Calculated properties

[r2SCAN+rVV10] Bi2O4Pb (space group C2/m): exfoliation energy normalised by in-plane area = 30.1 meV/Å^2
[r2SCAN+rVV10] Bi2MoO6 (space group P21): exfoliation energy normalised by in-plane area = 42.7 meV/Å^2, E_exf (no vdW term) = 25.5 meV/Å^2
[r2SCAN+rVV10] Ge2Te3 (space group P-31m): exfoliation energy normalised by in-plane area = 21.8 meV/Å^2, E_exf (no vdW term) = 6.8 meV/Å^2
[r2SCAN+rVV10] SiAs2Te4 (space group R-3m): exfoliation energy normalised by in-plane area = 22.1 meV/Å^2, E_exf (no vdW term) = 5.6 meV/Å^2
[r2SCAN+D4] SbTe2 (space group P-3m1): exfoliation energy normalised by in-plane area = 20.6 meV/Å^2, E_exf (no vdW term) = 6.5 meV/Å^2
[r2SCAN+rVV10] Al2Bi2CaMn4O16Pb (space group Pm): exfoliation energy normalised by in-plane area = 41.5 meV/Å^2, E_exf (no vdW term) = 20.3 meV/Å^2
[r2SCAN+rVV10] Te6Zr5 (space group P63/mmc): exfoliation energy normalised by in-plane area = 28.3 meV/Å^2, E_exf (no vdW term) = 8.4 meV/Å^2
[rev-vdW-DF2] Cs2La2S3 (space group R-3m): exfoliation energy normalised by in-plane area = 18.1 meV/Å^2
[r2SCAN+D4] LiB26N26 (space group R-3): exfoliation energy normalised by in-plane area = 27.4 meV/Å^2, E_exf (no vdW term) = 11.9 meV/Å^2
[r2SCAN+U+rVV10] As6H8Mn7O20 (space group R-3): exfoliation energy normalised by in-plane area = 11.9 meV/Å^2
[r2SCAN+U+rVV10] CuMgTeSe3O10 (space group P1): exfoliation energy normalised by in-plane area = 33.9 meV/Å^2, E_exf (no vdW term) = 17.5 meV/Å^2
[r2SCAN+rVV10] InTe3 (space group Cmcm): exfoliation energy normalised by in-plane area = 24.8 meV/Å^2, E_exf (no vdW term) = 7.6 meV/Å^2
[r2SCAN+rVV10] Sr2Pb6La4V5S22 (space group P-1), orbitals: La Pb S Sr V: exfoliation energy normalised by in-plane area = 33.8 meV/Å^2, monolayer VBM La(s) fraction = 0.00 %, contribution of lanthanum d orbitals to the top of the valence band of an isolated single layer = 2 %, share of La f at the top of a free layer's filled states = 0.00 %, monolayer VBM Pb(s) fraction = 17 %, Pb p-projected share of the highest occupied states of the isolated monolayer = 6 %
[r2SCAN+rVV10] Al4Cr3Te10 (space group R3m): exfoliation energy normalised by in-plane area = 15.1 meV/Å^2
[optB86b-vdW] bismuth telluride (Bi2Te3) (space group P-31c): exfoliation energy normalised by in-plane area = 17.1 meV/Å^2
[r2SCAN+D4] β′-arsenic telluride: exfoliation energy normalised by in-plane area = 17.1 meV/Å^2, depth of the highest occupied state below the vacuum level in an isolated layer = 5.06 eV, areal magnetization of an isolated monolayer = 0 μB per nm², calculated minimum vertical gap of the isolated monolayer minus its band gap = 0.03 eV, calculated ΔEg (free-standing 1L − bulk) = 0.42 eV
[r2SCAN+D4] Hf2Te11 (space group Amm2): exfoliation energy normalised by in-plane area = 11.7 meV/Å^2
[r2SCAN+rVV10] BaCa3Co8GaGe7K (space group I4mm): exfoliation energy normalised by in-plane area = 29.5 meV/Å^2, E_exf (no vdW term) = 20.5 meV/Å^2
[r2SCAN+rVV10] BaCu9KP9Sr8 (space group R3m): exfoliation energy normalised by in-plane area = 35.6 meV/Å^2, E_exf (no vdW term) = 28.7 meV/Å^2
[r2SCAN+rVV10] Co2NS4 (space group Pca21): exfoliation energy normalised by in-plane area = 14.7 meV/Å^2, E_exf (no vdW term) = 0.70 meV/Å^2
[optB86b-vdW] Ge2S3 (space group R-3): exfoliation energy normalised by in-plane area = 18.4 meV/Å^2
[r2SCAN+rVV10] Al2Cr2Te5 (space group P63/mmc): exfoliation energy normalised by in-plane area = 15.2 meV/Å^2
[r2SCAN+D4] boron nitride (BN) (space group P-62c): exfoliation energy normalised by in-plane area = 18.3 meV/Å^2
[r2SCAN+U+rVV10] chromium(II) chloride (CrCl2) (space group C2/m): exfoliation energy normalised by in-plane area = 12.4 meV/Å^2